{"compound": "fcc Ag(111) / bcc W(110) junction", "system": "listed bottom to top, 14:15 surface-cell match, strain ≤ 1.6%, close-packed rows parallel", "method": "RPBE", "remark": "the same calculation in r2SCAN missed its lab check; an idealized interface", "work of adhesion between lower Ag and upper W [J/m^2]": 2.06}